Simulation summary

Compound & Case & Method & Remark & log10 of the probability of reaction per impinging gas molecule at 300 °C, provided the layer does not block it \\
\hline
CH$_3$CH$_2$I* → C$_2$H$_5$* + I* on Rh(111) with 2.5 nm⁻² of preadsorbed N,N'-dimethylacetamidinate & 1.57 nm² cell, Me-amd: N,N'-dimethylacetamidinate & harmonic transition-state theory on r2SCAN+rVV10//rev-vdW-DF2 & the same calculation in rev-vdW-DF2 missed its lab check on clean surfaces' barriers; any barrier to entering the layer is left out; the slab's lower magnetic state isn't used & 0.0 \\
decomposition of surface-bound MoO$_2$I$_2$ to surface-bound MoOI$_2$ and O on Mo(321) with 7.2 coadsorbed CH$_3$ per nm² & surface cell area 1.11 nm² & harmonic transition-state theory on RPBE//rev-vdW-DF2 & the saddle has no imaginary mode on a rigid slab; the layer rearranges into a higher form than its reference, and a lower one may exist; the search may have missed a lower arrangement of the layer; may be too fast, as any rise to the separated fragments isn't counted & -5.7 \\
HCOOH* dissociation to HCOO* + H* on Cl/Ru(0001) with 5.9 Cl atoms/nm² & surface cell area 1.02 nm² & harmonic transition-state theory on RPBE//rev-vdW-DF2 & any barrier to entering the layer is left out & -7.0 \\
reaction Ir(EtCp)(chd)* → Ir(chd)* + (EtCp)* on Ir(211) precovered with 7.7 NH per nm² & 1.82 nm² cell, chd: 1,3-cyclohexadiene & harmonic transition-state theory on optB88-vdW//rev-vdW-DF2 & the same calculation in rev-vdW-DF2 missed its lab check on clean surfaces' barriers; may be too fast, as any rise to the separated fragments isn't counted & 0.0 \\
reaction Si3H8* → SiH3SiH2* + SiH3* on Ru/Si-terminated CsCl-type RuSi(110) precovered with 7.2 Cl per nm² & surface cell area 0.97 nm² & harmonic transition-state theory on RPBE//rev-vdW-DF2 & the surface itself rearranges; the layer rearranges into a higher form than its reference, and a lower one may exist; any barrier to entering the layer is left out; only an estimate, as no saddle converged & -11.5 \\
reaction Al(C2H5)3* → Al(C2H5)2* + C2H5* on Al-terminated γ-TiAl(110) precovered with 8.8 CH3 per nm² & surface cell area 1.37 nm² & harmonic transition-state theory on rev-vdW-DF2 & this method missed its lab check on clean surfaces' barriers; the layer has a lower arrangement that the search missed; the surface itself rearranges; the search may have missed a lower arrangement of the layer; may include a further rebuilding of the surface; the layer is metastable; may be too fast, as any rise to the separated fragments isn't counted & -13.8 \\
the reaction Co(CO)3(NO)* → Co(CO)3* + NO* on Co/Si-terminated CoSi(100) precovered with 2.6 N(CH3)2 per nm² & 1.17 nm² cell & harmonic transition-state theory on rev-vdW-DF2 & this method missed its lab check on clean surfaces' barriers; the layer rearranges into a higher form than its reference, and a lower one may exist; no saddle, as the path falls straight to the products; may be too fast, as any rise to the separated fragments isn't counted & 0.0 \\